Calculated properties

When a vertically stacked bilayer of HfSSe over ZrS2 (HfSSe ordered Se-Hf-S from below) in AbC AbC stacking (bottom-up stacking notation, uppercase anions, strained into a commensurate 1×1 cell) is calculated with optB86b-vdW (remark: not checked against measurements; sensitive to the choice of valence shells), the interlayer distance between facing atomic planes is 2.971 Å. We ran HSE06 (relaxed in HSE06) on missing oxygen atom in amorphous In-Ga-Zn oxide with In, Ga and Zn in the atomic ratio 3:2:1 (remark: a learned potential made the glass; not checked against measurements; the RPA puts such levels lower in energy) and found that its σ[ε(+2/0)] over samples, each charge at its lowest-energy site is 0.20 eV. We ran HISS on a Ba(Zr) center in monoclinic ZrO2 (total magnetic moment 2 μB for q = +2 and 1 μB for q = +1) (remark: the same atoms are lower as another defect; the host also self-traps holes; such values missed their lab check) and found that its vertical optical transition energy for hole ionization at q = +2 is 2.62 eV. We ran r²SCAN+rVV10 on a CuInP2S6-type monolayer of AgLaP2Se6 (relaxed from a polar starting point, downward polarization) (remark: not checked against measurements; another form is lower than the polar one) and found that its distance between the top and bottom atomic planes is 3.52 Å, its vertical 2D polarization (up is positive) is -1.79 pC/m and its out-of-plane electrostatic potential difference Δφ, vacuum above minus below is -0.202 V. When the O knock-on in HfO2 (m-phase (baddeleyite), a < b < c, β = 99°, 4 hafnium neighbours, supercell of 192 atoms at 0 K, launched along [1 0.58 -0.25], 31° from pointing at a bonded neighbour, closest approach of the path line 1.0 Å to the O atom 2.8 Å ahead) is calculated with r²SCAN molecular dynamics (remark: not checked against measurements), the E_stored (relaxed defects, E_PKA = 35.7 eV) is 5.34 eV. We ran HSE06 on a vacant Si site near the interface between a SiO2 overlayer and Si0.75Ge0.25(001) constrained to the in-plane lattice of Si (3.5 Å from interface 1 on the Si0.75Ge0.25 side, at a site with 1 Ge and 3 Si nearest neighbours) (remark: one site in one model; a nearby site is lower; a lower state of another sort isn't counted; includes a wider rearrangement of the stack; not converged with the cell's size; this method missed its lab check) and found that its defect level (-1/-2) above E_V of a-SiO2 is 4.48 eV and its E_CBM(a-SiO2) − ε(-1/-2) is 2.99 eV. When Ru(PhEt)(chd) adsorbed on Ru(10-15) precovered with 11.8 H per nm² (1.69 nm² cell, PhEt: ethylbenzene, chd: 1,3-cyclohexadiene) is calculated with RPBE//rev-vdW-DF2 (remark: the same calculation in rev-vdW-DF2 missed its lab check on clean surfaces; an adsorbate's ring lies on the surface, and has nearly left its metal; a bond is so stretched that an adsorbate may be little more than its pieces; an adsorbed state may be short-lived), the ΔE_ads relative to the clean surface (positive = weaker adsorption) is 2.09 eV. We ran HSE06 on r²SCAN geometries on an O atom (neighbours Ga at 1.88 Å (which has 5 O), Ga at 1.88 Å (5 O), Ga at 1.93 Å (5 O); 3.79 Å from the defect) at interstitial H (charge -1; as H on metal; nearest metals Ga at 1.6 Å, Ga at 2.1 Å, Ga at 2.5 Å, Ga at 3.0 Å and Ga at 3.7 Å) in amorphous Ga-Zn-O with Ga:Zn = 5:1 (remark: such values missed their lab check; a learned potential made the glass; usually not the lowest form at this charge; includes a lasting rearrangement of the glass) and found that its ¹⁷O quadrupolar coupling constant C_Q is 4.53 MHz and its η_Q is 0.37. When C on B's site next to C on N's site in h-BN (space group P63/mmc) (at the measured lattice, charge -1, spin 1/2, about C2v symmetry, nucleus: B with 3 N at 1.44 to 1.46 Å, 2.49 Å from the atom with the most spin, mean of 2 alike) is calculated with r²SCAN on HSE06 geometries (remark: in a test radical the isotropic part was over 25% off the all-electron value), the isotropic ¹¹B hyperfine coupling constant is 4.98 MHz and the ¹¹B anisotropic hyperfine constant b (A∥ = a + 2b) is 1.98 MHz. We ran HSE06 on r²SCAN geometries on a Zn atom (bonded to 4 O; 3.87 Å from the defect) at an O vacancy (charge 0; the missing O was bonded to 4 Zn; nearest metals Zn at 1.5 Å, Zn at 1.7 Å, Zn at 2.4 Å, Zn at 2.9 Å and Zn at 3.0 Å) in amorphous Ga-Zn-O with Ga:Zn = 1:5 (remark: such values missed their lab check; a learned potential made the glass; includes a lasting rearrangement of the glass) and found that its ⁶⁷Zn quadrupolar coupling constant C_Q is -27.8 MHz. When one impact of a neutral 50 eV Ar atom on dimerized Si(100) (2×1) with a single Br chemisorbed on every dimer atom (incident at 30° from the normal, on a line that passes 1.79 Å from Br 2.1 Å above the top and 1.40 Å from Si at the top, slab at 0 K, depths below the host's highest atom, negative above it) is calculated with r²SCAN molecular dynamics (remark: one trajectory, not a mean), the kinetic energy (KE) of the bombarding particle after 26.7 fs is 43.64 eV, the kinetic energy (KE) of the bombarding particle after 31.2 fs is 43.43 eV, the kinetic energy (KE) of the bombarding particle after 47.9 fs is 14.12 eV, the kinetic energy (KE) of the bombarding particle after 192.5 fs is 1.08 eV, the kinetic energy (KE) of the bombarding particle after 322.7 fs is 1.41 eV and the kinetic energy (KE) of the bombarding particle after 418.1 fs is 1.64 eV. We ran r²SCAN on a Si dangling bond (backed by one Ge, one O and one Si) with added OH near the interface of HfO2/SiO2 on Si0.5Ge0.5(001) strained to Si (d = 0.4 Å from interface 4 into Si0.5Ge0.5, lower Si0.5Ge0.5(001)/SiO2 interface) (remark: one site in one model; this method missed its lab check) and found that its O-H bond length, charge state 0 is 0.966 Å, its harmonic O-H stretch wavenumber, charge state 0 is 3712 cm^-1, its anharmonic oxygen-hydrogen stretching wavenumber, charge 0 is 3509 cm^-1, its harmonic O-D stretch wavenumber at charge state 0 is 2702 cm^-1 and its anharmonic O–D stretching-mode wavenumber (q = 0) is 2595 cm^-1.